First-principles data

wurtzite Ga0.75Sc0.25N with In on 2.08% of the cation sites, stress-free, one quasi-random Ga35Sc12InN48 cell, uniform polarization reversal through the layered hexagonal structure; r2SCAN+rVV10; volume per cation site at the transition state 23.23 Å3; axial ratio c/a of the saddle-point configuration 1.338; computed E<sub>g</sub> (at the transition state) 1.98 eV
wz-AlN:Mg,Zr with 8.33% Mg and 8.33% Zr as percentages of all cation sites, fully relaxed, one Al<sub>40</sub>Mg<sub>4</sub>Zr<sub>4</sub>N<sub>48</sub> SQS, uniform switching through the layered hexagonal (P6_3/mmc) structure; r2SCAN+rVV10; volume per cation site at the transition state 20.72 Å3; axial ratio c/a of the saddle-point configuration 1.297; computed E<sub>g</sub> (at the transition state) 2.20 eV
AlN, layered hexagonal, buckling suppressed by constraint, Y dopant on 16.7% of cation sites, in-plane cell vectors of the wurtzite phase's (0001) plane scaled by +2% biaxial strain, one special quasi-random Al<sub>40</sub>Y<sub>8</sub>N<sub>48</sub> cell; r2SCAN+rVV10; volume per cation site 21.24 Å3; ratio of lattice constants c/a 1.380; average biaxial film stress σ<sub>f</sub> (compressive negative) -14.4 GPa
wz-GaN:Sr,Ti with 8.33% Sr and 8.33% Ti as percentages of all cation sites, unstressed, disorder represented by a single Ga<sub>40</sub>Sr<sub>4</sub>Ti<sub>4</sub>N<sub>48</sub> quasirandom cell; r2SCAN+rVV10; volume per cation site 23.99 Å3; ratio of lattice constants c/a 1.610; mean wurtzite internal parameter u 0.3799